Task: estimate the DFT (r2SCAN) result for BaPtZn3 (Cmcm, #63).
Answer: formation energy per atom -0.5 eV atom⁻¹

Q: What does DFT (r2SCAN) give for Ba2Pt4AgIn3 (P-4m2)?
A: The formation energy per atom is -0.7 eV atom⁻¹.

Q: What does r²SCAN+U give for FrCuVF6 (Imma, #74)?
A: The average volume per atom is 16 A^3/atom.

Q: What does DFT (r2SCAN) give for Sr2Mg4GaSn3 (P-4m2, #115)?
A: The real part of the relative permittivity at 633 nm is 9.8 and the imaginary part of the dielectric function at 633 nm is 13.

Q: What does DFT (r2SCAN) give for Ti4ZnAlO2 (P-6m2, #187)?
A: The color coordinate L* is 79, the CIE 1976 a* coordinate is 1, the CIELAB b* is 4 and the CIELAB chroma C* is 5.

Task: estimate the r²SCAN+rVV10 result for Tl2DyBiSe4 (P2/m, #10).
Answer: electron band mass 0.24 m_0

Task: estimate the DFT (r2SCAN) result for NbNi8 (I4/mmm, #139).
Answer: reflectivity (450 nm) 66 %, reflectivity (550 nm) 65 %, reflectivity (633 nm) 67 % and reflectivity (650 nm) 67 %

Q: What does r²SCAN+rVV10 give for AgGaSnTe4 (I-4)?
A: The average Bader volume of Ag is 25.0 Å^3, the average Bader volume of Ga is 18.4 Å^3, the average Bader volume of Sn is 26.1 Å^3 and the average Bader volume of Te is 40.1 Å^3.

Task: estimate the DFT (r2SCAN) result for CeRh2Sn (Amm2, #38).
Answer: 5d-projected local density of states at the Fermi level per eV per cerium atom 0.17, 4f-projected local density of states at the Fermi level per eV per cerium atom 0.81, 4d-projected local density of states at the Fermi level per eV per rhodium atom 0.098, 5s-projected local density of states at the Fermi level per eV per tin atom 0.037 and 5p-projected local density of states at the Fermi level per eV per tin atom 0.13

Task: estimate the DFT (r2SCAN) result for AgTi2S4 (Fd-3m, #227).
Answer: EFG tensor eigenvalue V_zz for Ag 0.00 ×10²¹ V/m², EFG tensor eigenvalue V_zz for Ti 1.11 ×10²¹ V/m², asymmetry parameter of the electric field gradient at Ti 0.00, size of the Ti NMR quadrupolar coupling C_Q 6.64 MHz, highest ν_NQR(Ti) 1.42 MHz and EFG tensor eigenvalue V_zz for S 1.78 ×10²¹ V/m²

Q: What does DFT (r2SCAN) give for UNiRuPt (Pmmm, #47)?
A: The mean imaginary part of the interband dielectric function from 800 to 2500 nm is 36.

Q: What does DFT (r2SCAN) give for YPd2CuAl4 (R-3m, #166)?
A: The average Bader volume of Y is 17.3 Å^3, the average Bader volume of Pd is 27.9 Å^3, the average Bader volume of Cu is 16.8 Å^3 and the average Bader volume of Al is 11.0 Å^3.

Task: estimate the hybrid DFT (HSE06) result for Li2MoO3(TeO3) (P21/c).
Answer: calculated band gap 4.3 eV

Q: What does r²SCAN+rVV10 give for La3SnN (Pm-3m, #221)?
A: The average Bader volume of La is 24.3 Å^3, the average Bader volume of Sn is 44.2 Å^3 and the average Bader volume of N is 14.6 Å^3.

Task: estimate the DFT (r2SCAN) result for SrCaRh (Pmma, #51).
Answer: formation energy per atom -0.2 eV atom⁻¹

In experiments on BiAsO4 (β, I41/a), the refractive index is 2.2 (at 589 nm, only one index listed).
Task: estimate the r²SCAN shifted to the HSE06 gap with spin–orbit coupling result for bismuth arsenate (BiAsO4) (Cmcm, #63).
Answer: RI at 589 nm (along a) 2.16, real part of the refractive index for E ∥ b at 589 nm 2.13 and index of refraction along c at a wavelength of 589 nm 2.09

Q: What does r²SCAN+rVV10 give for TiSbSe3 (Pnma, #62)?
A: The calculated band gap E_g of the nonmetallic spin channel is 1.31 eV.

Task: estimate the r²SCAN+rVV10 result for PtSbS4 (C2/m, #12) (remark: metallic, and in good metals electrons carry most of the heat).
Answer: B/G 2.19, P-wave velocity V_P 3.33 km/s, transverse acoustic velocity 1.78 km/s, mean sound velocity v_m 1.98 km/s, T_Debye 213 K and theoretical minimum κ_L 0.50 W/m·K

Task: estimate the DFT (r2SCAN) result for La3Y5O12 (P1, #1).
Answer: G-modulus 53.4 GPa, E 141 GPa, negative ratio of transverse to axial strain 0.32, density ρ 5.40 g cm⁻³, bulk modulus 134 GPa and universal anisotropy factor A_U 0.11

Q: What does r²SCAN+U give for Pb2UF8 (I4/mmm, #139)?
A: The calculated band gap is 1.7 eV.

Task: estimate the hybrid DFT (HSE06) result for C8H16MnN8O6 (P21/c, #14).
Answer: calculated direct band gap 4.09 eV

Q: What does DFT (r2SCAN) give for CuMnIn4S8 (R3m)?
A: The ħω_p is 0.82 eV, the RMS Fermi velocity is 1.53 ×10⁵ m/s, the figure of merit ρ_0λ is 138 ×10⁻¹⁶ Ω m², the lowest plasma frequency ω_p is 0.55 eV, the largest principal plasma frequency is 0.93 eV and the ρλ product along the best axis is 111 ×10⁻¹⁶ Ω m².

Task: estimate the DFT (r2SCAN) result for K3RuO3 (Cmcm).
Answer: linear pressure coefficient of E_g 1.0 meV/GPa, calculated derivative of the band gap with respect to ln V -0.03 eV, calculated slope of the minimum direct gap vs. ln(V/V_0) 0.12 eV, slope of ln(magnetic moment) vs. ln(volume) 0.09 and bulk modulus 34.6 GPa

Task: estimate the r²SCAN+U result for SrZnMnF6 (P312, #149).
Answer: m_e* (DOS) 0.34 m_0, effective density of states in the conduction band at 300 K 5e+18 cm^-3, energy difference from the first conduction band to the next with the same spin 3.71 eV, energy of the opposite-spin conduction band minimum above the CBM 0.30 eV, hole effective mass m_h* 25 m_0 and m_dh* 14 m_0